DFT results

baddeleyite-type NbNO (No. 14), (001) in-plane biaxial strain of -1.5% by r2SCAN+rVV10 (remark: doubtful) → m_h* (harmonic average over directions) 1.410 m_e
Na6CdCl8 (Fm-3m) by DFT-PBEsol (remark: doubtful) → m_h* (harmonic average over directions) 2.237 m_e
ZrI4 (P-43m) by rev-vdW-DF2 (remark: doubtful) → m_h* (harmonic average over directions) 1.225 m_e
AlN (F-43m), on the lattice of GaN by DFT-PBE → m_h* (harmonic average over directions) 0.596 m_e
hexagonal La2O3, under uniaxial strain of -1% in the [0001] direction by PBE+D3(BJ) (remark: doubtful) → m_h* (harmonic average over directions) 1.855 m_e
ZnIn2TiN4 (No. 187) by DFT-PBEsol → m_h* (harmonic average over directions) 1.013 m_e
CdZn2S3 (No. 156), under uniaxial strain of -1.2% in the [1-100] direction by RPBE → m_h* (harmonic average over directions) 0.546 m_e
MgZnO2 (Cm), -1% biaxial strain in the (001) plane by DFT-PBEsol (remark: doubtful) → m_h* (harmonic average over directions) 0.908 m_e
Zr2GeSiO8 (No. 115) by DFT-PBEsol (remark: doubtful) → m_h* (harmonic average over directions) 2.829 m_e
Ge2SSe (No. 38) by r2SCAN+rVV10 → m_h* (harmonic average over directions) 0.120 m_e
GaAl3As4 (Pm), +0.75% shear strain between [001] and [100] by PBEsol+D3(BJ) → m_h* (harmonic average over directions) 0.205 m_e
InGaS2 (No. 187) by DFT (LDA) → m_h* (harmonic average over directions) 0.305 m_e